First-principles data

| crystal | system | method | remark | initial-state O 1s core-level binding energy shift relative to the O average in the defect-free film [eV] | ΔE$_B$(O 1s, initial state) with respect to the same site in the defect-free cell [eV] |
|---|---|---|---|---|---|
| amorphous InGaZnO$_4$ cooled from the melt at 270 K/ps | O atom (neighbours Zn at 1.91 Å (which has 4 O), Zn at 1.95 Å (3 O), Zn at 2.05 Å (4 O), In at 2.23 Å (5 O); 2.68 Å from the defect) at an O vacancy (charge 0; the missing O was bonded to 2 In, 1 Ga and 1 Zn; nearest metals Ga at 1.6 Å, In at 1.9 Å, Zn at 2.0 Å, In at 2.3 Å and In at 3.6 Å) | r²SCAN | not checked against measurements; a learned potential made the glass; with the core hole its sign may differ | 0.60 | 0.34 |